Calculated properties

r²SCAN+rVV10 predicts that GaSrAs (Pnma, No. 62) (600 K) has a median free path (heat carriers) of 8.7 nm, a median speed (heat carriers) of 2.1 km/s and a median lifetime (heat carriers) of 3.9 ps. r2SCAN predicts that A15 IrV₃ (300 K) has a median free path (heat carriers) of 65 nm, a median speed (heat carriers) of 2.7 km/s and a median lifetime (heat carriers) of 32 ps. r2SCAN gives Ag2Zn2TeO6 (C2/m) (at 300 K) a median free path (heat carriers) of 42 nm, a median speed (heat carriers) of 3.1 km/s and a median lifetime (heat carriers) of 16 ps. r²SCAN+U predicts that Mo₂CrLiO₈ (P1̄, No. 2) (300 K) has a median free path (heat carriers) of 12 nm, a median speed (heat carriers) of 2.6 km/s and a median lifetime (heat carriers) of 3.6 ps. r2SCAN gives Al4GeO8 (C2/m) (at 600 K) a median free path (heat carriers) of 17 nm, a median speed (heat carriers) of 4.6 km/s and a median lifetime (heat carriers) of 3.6 ps. r²SCAN+rVV10 predicts that In₅P₃S₃ (Pmm2, No. 25) (600 K) has a median free path (heat carriers) of 27 nm, a median speed (heat carriers) of 1.8 km/s and a median lifetime (heat carriers) of 14 ps. r2SCAN predicts that Mg2SeS (P-4m2) (at 600 K) has a median free path (heat carriers) of 43 nm, a median speed (heat carriers) of 2.9 km/s and a median lifetime (heat carriers) of 15 ps. r2SCAN predicts that CaP₂N₄ (Cc, No. 9) (600 K) has a median free path (heat carriers) of 7.2 nm, a median speed (heat carriers) of 3.7 km/s and a median lifetime (heat carriers) of 2.0 ps. r2SCAN predicts that chalcopyrite CuGaS2 (I-42d) (at 300 K) has a median free path (heat carriers) of 220 nm, a median speed (heat carriers) of 2.8 km/s and a median lifetime (heat carriers) of 80 ps. r2SCAN predicts that PdLa₂O₄ (P4/ncc, No. 130) (300 K) has a median free path (heat carriers) of 72 nm, a median speed (heat carriers) of 2.4 km/s and a median lifetime (heat carriers) of 27 ps. r2SCAN predicts that MgSrGe (Pnma, No. 62) (600 K) has a median free path (heat carriers) of 11 nm, a median speed (heat carriers) of 2.6 km/s and a median lifetime (heat carriers) of 4.4 ps. r2SCAN gives YCrS3 (Pnma) (at 300 K) a median free path (heat carriers) of 18 nm, a median speed (heat carriers) of 2.7 km/s and a median lifetime (heat carriers) of 6.0 ps. r2SCAN predicts that ordered Ba₀.₅Ca₀.₅Al₂O₄ (Imm2, No. 44) (600 K) has a median free path (heat carriers) of 4.5 nm, a median speed (heat carriers) of 2.7 km/s and a median lifetime (heat carriers) of 2.2 ps. r²SCAN+rVV10 gives Ga₂TeSeS (Cc, No. 9) (600 K) a median free path (heat carriers) of 32 nm, a median speed (heat carriers) of 1.8 km/s and a median lifetime (heat carriers) of 16 ps. r²SCAN+U gives NiAc₂O₄ (I4/mmm, No. 139) (300 K) a median free path (heat carriers) of 21 nm, a median speed (heat carriers) of 2.7 km/s and a median lifetime (heat carriers) of 7.8 ps. r2SCAN predicts that Y₂O₅C (Cmcm, No. 63) (300 K) has a median free path (heat carriers) of 22 nm, a median speed (heat carriers) of 3.4 km/s and a median lifetime (heat carriers) of 5.3 ps. r2SCAN gives YBaSi₄N₇ (P6₃mc, No. 186) (300 K) a median free path (heat carriers) of 120 nm, a median speed (heat carriers) of 4.2 km/s and a median lifetime (heat carriers) of 24 ps. r2SCAN predicts that LaBiAl2O6 (Imm2) (at 600 K) has a median free path (heat carriers) of 0.93 nm, a median speed (heat carriers) of 3.0 km/s and a median lifetime (heat carriers) of 0.36 ps. r2SCAN predicts that AlInSr₂O₅ (Cmc2₁, No. 36) (600 K) has a median free path (heat carriers) of 6.9 nm, a median speed (heat carriers) of 2.8 km/s and a median lifetime (heat carriers) of 2.8 ps. r2SCAN gives Ca₂PF (Pmmn, No. 59) (600 K) a median free path (heat carriers) of 7.6 nm, a median speed (heat carriers) of 3.2 km/s and a median lifetime (heat carriers) of 2.1 ps. r²SCAN+U predicts that monoclinic CoBa₂Si₂O₇ (300 K) has a median free path (heat carriers) of 30 nm, a median speed (heat carriers) of 2.5 km/s and a median lifetime (heat carriers) of 10 ps. r2SCAN gives FeCa₂N₂ (C2/m, No. 12) (600 K) a median free path (heat carriers) of 18 nm, a median speed (heat carriers) of 3.5 km/s and a median lifetime (heat carriers) of 4.6 ps. r2SCAN predicts that YRaLiS₃ (Cmcm, No. 63) (300 K) has a median free path (heat carriers) of 17 nm, a median speed (heat carriers) of 2.3 km/s and a median lifetime (heat carriers) of 12 ps. r2SCAN gives Cu2SnS3 (Cmc21) (at 300 K) a median free path (heat carriers) of 150 nm, a median speed (heat carriers) of 2.2 km/s and a median lifetime (heat carriers) of 60 ps.